According to r2SCAN, L21 GaTiNi₂ (remark: metallic, and in good metals electrons carry most of the heat) has an electronic thermal conductivity κe at 300 K estimated using the Wiedemann-Franz law of 11 W/m-K, a B/G ratio of 3.30, a longitudinal acoustic velocity of 5.75 km/s, a vt of 2.67 km/s, a Debye sound velocity vD of 3.01 km/s, a Debye temperature θD of 387 K and a κ_min of 1.2 W/m-K.
According to r2SCAN+rVV10, Bi₄Pd₃La₃ [I-43d, No. 220] has a calculated band-gap energy of 0.00 eV.
According to r2SCAN+rVV10, K2MgSnSe4 [I-42m] has a shear modulus μ of 16.6 GPa, an elastic modulus of 41.2 GPa, a Poisson's ratio (μ) of 0.24, a ρ_calc of 4.05 g/cc, a bulk modulus B of 25.8 GPa and a universal anisotropic index of 0.55.
According to r2SCAN, 193Ir Mössbauer spectroscopy of Zn₇Ir₅Sr [Imm2, No. 44] has a mean IS (vs. metallic Ir) of 0.06 mm/s.
At the r2SCAN level, KMnAlH6 [P-6m2] shows a density-of-states mass of conduction electrons of 4.3 m_e, a 300 K effective density of conduction-band states NC of 2.2e+20 cm^-3, an energy difference from the first conduction band to the next with the same spin of 0.34 eV, an effective mass (holes) of 3.7 m_e, a mh* (DOS) of 7.1 m_e and an effective density of states in the valence band at 300 K of 4.8e+20 cm^-3.
At the r2SCAN level, CaScAu4Al2 [R-3m] shows a bandwidth of hyperbolic dispersion of 0.00 eV and an absorptive part ε2 of the interband dielectric function averaged from 800 to 2500 nm of 35.
At the r2SCAN level, SnY₂Ge₂ [P4/mbm, No. 127] shows a CIE L* of 78, an a* value of 1, a yellowness (b*) of 3 and a chroma (C*ab) of 4.
According to r2SCAN, Na₈GeO₆ [P6₃cm, No. 185] has a formation energy of -1.64 eV atom⁻¹.
At the r2SCAN+rVV10 level, AcBa₂KS₄ [P2/m, No. 10] shows a nearest-neighbour bond length d(Ac–S) of 3.00 Å, a nearest-neighbour bond length d(Ba–S) of 3.12 Å and a nearest-neighbour bond length d(K–S) of 3.13 Å.
According to r2SCAN, IrLi₂Na₂O₄ [C2/m, No. 12] has a hole mass 6° off the ab-plane normal of 2.7 m_e, a b-axis hole effective mass of 3.7 m_e and a hole effective mass at 6 degrees from the crystallographic a direction of 37 m_e.
At the r2SCAN level, Al₂Eu [Fd-3m, No. 227] (remark: metallic, and in good metals electrons carry most of the heat) shows a B/G ratio of 1.26, a longitudinal acoustic velocity of 4.87 km/s, a vt of 3.03 km/s, a Debye sound velocity vD of 3.34 km/s, a Debye temperature θD of 356 K and a κ_min of 0.78 W/m-K.
According to r2SCAN, YPt2Cu3 [P6/mmm] has a D(EF) of 0.27 per eV per atom.